formula	system	method	remark	QCC C_Q for Zn-67 [MHz]
a-InGaZnO$_4$ at a low density of 5.24 g/cm³	Zn atom (bonded to 4 O; to 5 O without the defect; 2.43 Å from the defect) at an O vacancy (charge 0; the missing O was bonded to 1 In, 1 Ga and 2 Zn; nearest metals Ga at 1.5 Å, In at 1.9 Å, Zn at 2.4 Å, Zn at 2.5 Å and Zn at 3.6 Å)	LAK on r2SCAN geometries	such values missed their lab check; a learned potential made the glass	-20.3